Calculations on Cl substituting for P in Sc2HfP2 (space group P4/mbm) (1 in 16) with r2SCAN+D3(BJ) yield a density of states within about 0.4 eV of the Fermi level of 0.649 states/eV per atom.
Calculations on chlorine substituting for selenium (next to 3 W) in S2 Se2 Ta1 W1 (space group R3m, rhombohedral) (substituted fraction x = 1/8) with TM (remark: doubtful: the average over energy may be far from the value at the Fermi level itself, and can even change the other way) yield a density of states within about 0.4 eV of the Fermi level of 0.402 states/eV per atom.
With r2SCAN, we obtain for a neutral Sc vacancy (site 2 of 2) in Sc4Hf3ZrN8 (space group R-3m) (32-atom cell) a density of states within about 0.4 eV of the Fermi level of 0.183 states/eV per atom.
Calculations on a neutral vanadium vacancy defect in Pt1 V1 Zr2 (space group P4/mmm, tetragonal) (32-atom supercell) with PBEsol yield a density of states within about 0.4 eV of the Fermi level of 1.031 states/eV per atom, a spin polarisation near the Fermi level of -2.80 %, a net spin moment of the cell of 0.375 μB and a largest spin moment on one atom of 0.972 μB.